Computed values

W8Al3C (space group P422, No. 89)
functional: MACE-MPA-0 (machine-learned potential)
GH: 93.67 GPa
Hill Young's modulus EH: 256.4 GPa
max. Γ phonon freq. (computed cell): 490.6 cm⁻¹
Poisson's ratio νH in the Hill approximation: 0.369
longitudinal acoustic velocity (polycrystalline average): 5.485 km s⁻¹
S-wave velocity of the polycrystalline material: 2.500 km s⁻¹

KRb3Br4F4 (space group Amm2, No. 38)
functional: SevenNet-l3i5 (machine-learned potential)
GH: 6.94 GPa
Hill Young's modulus EH: 18.44 GPa
max. Γ phonon freq. (computed cell): 293.0 cm⁻¹
Poisson's ratio νH in the Hill approximation: 0.329
longitudinal acoustic velocity (polycrystalline average): 2.818 km s⁻¹
S-wave velocity of the polycrystalline material: 1.423 km s⁻¹

Sr2AgAuO4 (space group C2/m)
functional: DFT (PBEsol)
GH: 35.30 GPa
Hill Young's modulus EH: 93.63 GPa
max. Γ phonon freq. (computed cell): 556.8 cm⁻¹
excess enthalpy over a mechanical mixture of C2/m SrAuO2 and C2/m SrAgO2: 22.59 meV atom⁻¹
Poisson's ratio νH in the Hill approximation: 0.326
longitudinal acoustic velocity (polycrystalline average): 4.308 km s⁻¹

Ca2AsPS6 (space group R3, No. 146)
functional: PET-OMAD-S+D3(BJ) (machine-learned potential)
GH: 16.77 GPa
Hill Young's modulus EH: 42.65 GPa
max. Γ phonon freq. (computed cell): 572.4 cm⁻¹
excess enthalpy over a mechanical mixture of R-3 CaPS3 and R-3 CaAsS3: 3.482 meV atom⁻¹
Poisson's ratio νH in the Hill approximation: 0.272

Mg2Hg3SeTe4 (space group R3m, No. 160)
functional: DFT (PBEsol)
GH: 12.24 GPa
Hill Young's modulus EH: 33.36 GPa
elastic tensor component C11: 61.77 GPa
elastic tensor component C12: 33.08 GPa
elastic tensor component C13: 27.78 GPa
elastic tensor component C33: 62.70 GPa

Zn2ScPd3 (space group P4/mmm, No. 123)
functional: PET-OMAD-S (machine-learned potential)
GH: 32.10 GPa
Hill Young's modulus EH: 89.23 GPa
elastic tensor component C11: 147.1 GPa
elastic tensor component C12: 139.8 GPa
elastic tensor component C13: 108.7 GPa
elastic tensor component C33: 212.1 GPa

Cs3RbAu4 (space group Pm-3m, No. 221)
functional: PET-MAD-S 1.6 (machine-learned potential)
GH: 6.34 GPa
Hill Young's modulus EH: 15.84 GPa
elastic tensor component C11: 27.75 GPa
elastic tensor component C12: 1.90 GPa
elastic tensor component C44: 3.76 GPa
Poisson's ratio νH in the Hill approximation: 0.249

Ba2Ga3Si (space group P6/mmm, No. 191)
functional: PET-OMat-S (machine-learned potential)
GH: 30.81 GPa
Hill Young's modulus EH: 73.06 GPa
max. Γ phonon freq. (computed cell): 287.8 cm⁻¹
excess enthalpy over a mechanical mixture of P-3m1 BaSi2 and P-3m1 BaGa2: -35.05 meV atom⁻¹
Poisson's ratio νH in the Hill approximation: 0.186
longitudinal acoustic velocity (polycrystalline average): 3.999 km s⁻¹

TiCrRu2Ir4 (space group P4/mmm, No. 123)
functional: PET-OMat-S (machine-learned potential)
GH: 168.7 GPa
Hill Young's modulus EH: 420.2 GPa
elastic tensor component C11: 541.5 GPa
elastic tensor component C12: 82.58 GPa
elastic tensor component C13: 199.2 GPa
elastic tensor component C33: 428.7 GPa

Li2SrGeSe2S2 (space group Fmm2)
functional: PET-OMAD-S (machine-learned potential)
GH: 20.36 GPa
Hill Young's modulus EH: 51.68 GPa
Poisson's ratio νH in the Hill approximation: 0.269
longitudinal acoustic velocity (polycrystalline average): 4.133 km s⁻¹
S-wave velocity of the polycrystalline material: 2.322 km s⁻¹
Debye temperature from elastic wave velocities: 275.5 K

Pb2CdSe2Te (space group P-3m1, No. 164)
functional: PET-MAD-S 1.6 (machine-learned potential)
GH: 18.92 GPa
Hill Young's modulus EH: 50.32 GPa
elastic tensor component C11: 68.20 GPa
elastic tensor component C12: 39.48 GPa
elastic tensor component C13: 38.39 GPa
elastic tensor component C33: 74.32 GPa

SrCaBiSbO6 (space group R3, No. 146)
functional: SevenNet-0 (machine-learned potential)
GH: 50.72 GPa
Hill Young's modulus EH: 133.0 GPa
elastic tensor component C11: 200.6 GPa
elastic tensor component C12: 92.12 GPa
elastic tensor component C13: 80.09 GPa
elastic tensor component C33: 158.1 GPa

BaSrLa2Ag8 (space group Immm, No. 71)
functional: PET-MAD-S 1.6 (machine-learned potential)
GH: 17.52 GPa
Hill Young's modulus EH: 47.04 GPa
Poisson's ratio νH in the Hill approximation: 0.342
longitudinal acoustic velocity (polycrystalline average): 3.203 km s⁻¹
S-wave velocity of the polycrystalline material: 1.569 km s⁻¹
Debye temperature from elastic wave velocities: 175.8 K

Mn4Zn3GaPb4 (space group Amm2, No. 38)
functional: PET-OMat-S (machine-learned potential)
remark: not the ground state
GH: 26.55 GPa
Hill Young's modulus EH: 65.83 GPa
Poisson's ratio νH in the Hill approximation: 0.240
longitudinal acoustic velocity (polycrystalline average): 2.886 km s⁻¹
S-wave velocity of the polycrystalline material: 1.689 km s⁻¹
Debye temperature from elastic wave velocities: 207.0 K

HfZrPtSe3STe2 (space group Cm, No. 8)
functional: rVV10
GH: 19.84 GPa
Hill Young's modulus EH: 49.91 GPa
max. Γ phonon freq. (computed cell): 352.4 cm⁻¹
Poisson's ratio νH in the Hill approximation: 0.258

PbGe9 (space group R3m)
functional: MACE-MPA-0 (machine-learned potential)
GH: 30.35 GPa
Hill Young's modulus EH: 78.45 GPa
elastic tensor component C11: 109.2 GPa
elastic tensor component C12: 41.39 GPa
elastic tensor component C13: 37.31 GPa
elastic tensor component C33: 115.9 GPa

LuNbS4 (space group P2/c, No. 13)
functional: PET-MAD-S 1.6 (machine-learned potential)
GH: 32.76 GPa
Hill Young's modulus EH: 86.63 GPa
Poisson's ratio νH in the Hill approximation: 0.322
longitudinal acoustic velocity (polycrystalline average): 4.905 km s⁻¹
S-wave velocity of the polycrystalline material: 2.513 km s⁻¹
Debye temperature from elastic wave velocities: 303.1 K

In2Ga3AlP2As4 (space group P1, No. 1)
functional: MACE-MPA-0 (machine-learned potential)
GH: 30.26 GPa
Hill Young's modulus EH: 78.57 GPa
max. Γ phonon freq. (computed cell): 363.0 cm⁻¹
excess enthalpy over a mechanical mixture of R3 Ga5AlP2As4 and R3 In5AlP2As4: 16.77 meV atom⁻¹
Poisson's ratio νH in the Hill approximation: 0.298
empirically estimated Vickers hardness: 4.569 GPa

LiScSn2O6 (space group R3, No. 146)
functional: DFT (PBEsol)
GH: 74.13 GPa
Hill Young's modulus EH: 189.4 GPa
elastic tensor component C11: 248.2 GPa
elastic tensor component C12: 103.4 GPa
elastic tensor component C13: 88.99 GPa

BaMg2P2O8 (space group P-3, No. 147)
functional: WC
GH: 22.37 GPa
Hill Young's modulus EH: 61.03 GPa
elastic tensor component C11: 110.6 GPa
elastic tensor component C12: 61.82 GPa
elastic tensor component C13: 57.12 GPa

Pt3Cd (space group P4/mmm, No. 123)
functional: SevenNet-l3i5 (machine-learned potential)
GH: 41.67 GPa
Hill Young's modulus EH: 116.7 GPa
elastic tensor component C11: 263.4 GPa
elastic tensor component C12: 148.5 GPa
elastic tensor component C13: 175.1 GPa
elastic tensor component C33: 230.8 GPa

PtBr3I (space group C2/m)
functional: PET-OMAD-S+D3(BJ) (machine-learned potential)
GH: 17.79 GPa
Hill Young's modulus EH: 45.80 GPa
max. Γ phonon freq. (computed cell): 221.8 cm⁻¹
Poisson's ratio νH in the Hill approximation: 0.287

Cs4BeBi2 (space group R-3m)
functional: PET-OMat-S (machine-learned potential)
GH: 3.77 GPa
Hill Young's modulus EH: 9.85 GPa
elastic tensor component C11: 14.38 GPa
elastic tensor component C12: 6.01 GPa
elastic tensor component C13: 3.33 GPa
elastic tensor component C33: 22.52 GPa

Ru2CuAl6 (space group P-3m1, No. 164)
functional: PET-OMAD-S (machine-learned potential)
GH: 42.96 GPa
Hill Young's modulus EH: 113.8 GPa
elastic tensor component C11: 170.7 GPa
elastic tensor component C12: 70.31 GPa
elastic tensor component C13: 83.27 GPa
elastic tensor component C33: 158.5 GPa